Simulation summary

| Formula | Space group | System | Method | Remark | Result |
|---|---|---|---|---|---|
| InCu4Mg | F-43m | J ⟂ [10-1] within the (111) surface plane, single crystal, Fuchs-Sondheimer-type diffuse surfaces with p = 0 | r2SCAN + a Boltzmann size-effect model | not checked against measurements; its bulk resistivity comes from a calculation that missed its lab check | resistivity at 295 K for a film thickness of 5 nm 15.9 μΩ·cm; resistivity at 295 K for a film thickness of 10 nm 12.5 μΩ·cm; resistivity at 295 K for a film thickness of 20 nm 10.7 μΩ·cm |
| clean (0001) surface of ruthenium | - | N atom (bonded to 2 C and Zr, and to Ru of the surface; one of 3 alike) of intact adsorbed Zr(NMe2)4, areal coverage of 0.99 per square nanometer | RPBE ΔSCF on r2SCAN+rVV10 geometries | not checked against measurements | ΔBE(N 1s) vs. N bonded to 2 C and Zr in Zr(NMe2)4(g), after adding the work function Φ of the adsorbate-free surface 0.70 eV |
| CuCl2(001) | - | reaction CuH* + Cl* → Cu vacancy + CuHCl(g) at a top Cu atom (originally bonded to 4 Cl), 1.67 nm² slab cell | RPBE//r2SCAN+rVV10 | not checked against measurements; a lower magnetic state may exist; a state may be metastable; its electronic state is in doubt | desorption energy (E_des) of the etch product 2.31 eV |
| oxygen vacancy with incorporated nitrogen near the interface between amorphous Al2O3 and the amorphous InGaZnO4 beneath it | - | a-InGaZnO4 side of interface 1, d = 6.4 Å | TASK | one site in one model; a metastable level in HSE06; the glass itself may hold the carrier; includes a wider rearrangement of the stack; its depth differs with its charge; the same calculation in HSE06 missed its lab check | +2/+1 trap level above the valence band edge of amorphous InGaZnO4 1.50 eV; +1/0 trap level above the valence band edge of amorphous InGaZnO4 1.95 eV |
| amorphous InGaZnO4 with a low mass density of 4.75 g cm⁻³ | - | O atom (bonded to 1 In, 1 Ga and 1 Zn; 3.30 Å from the defect) at an O vacancy holding one H (charge -1; as H on metal; the missing O was bonded to 3 In; nearest metals In at 2.0 Å, In at 2.2 Å, In at 2.3 Å, Ga at 3.2 Å and Zn at 3.6 Å) | r2SCAN | not checked against measurements; a learned potential made the glass; it may ionize in a larger cell; metals trap two of the electrons, and in HSE06 such forms are almost never as stable as charge +1; without the cell's charged background, about 0.2 eV higher per unit of positive charge; with the core hole its sign may differ | initial-state oxygen 1s core-electron binding energy minus its mean value in the film without defects 0.04 eV; initial-state contribution to the O 1s binding energy shift, referenced to the same atom with no defect present -0.04 eV |
| gas-phase dissociative ionization e⁻ + AlMe(NMe3) → AlMe + NMe3⁺ + 2 e⁻ | - | - | ωB97M-V//ωB97X-D3(BJ) | not checked against measurements | minimum energy thermochemically required for the reaction at 0 K 8.25 eV |
| Ni(tmeda)(C2H4)Cl adsorbed on Ni(111) | - | tmeda: tetramethylethylenediamine | rev-vdW-DF2 | some starts fell apart, so it may be short-lived | shortest bond from adsorbate Ni to surface Ni 2.33 angstrom; d(C_ads–Ni_surf), shortest 2.03 angstrom; d(Cl_ads–Ni_surf), shortest 2.29 angstrom; d_Ni–C of the adsorbed species 2.06 angstrom; longest C–C bond in the adsorbed species 1.53 angstrom; d_Ni–N of the adsorbed species 2.13 angstrom |
| diamond cubic Si | - | substitutional Ag (Ag(Si)), charge -2, spin 1/2, about C1 symmetry, nucleus: Si with 4 Si at 2.35 to 2.36 Å, 3.84 Å from the atom with the most spin | HSE06 | the isotropic part lacks core polarization | weakest principal silicon-29 hyperfine coupling -17.4 MHz; median-magnitude eigenvalue of A(²⁹Si) -17.9 MHz; ²⁹Si principal hyperfine coupling constant of largest magnitude -26.4 MHz |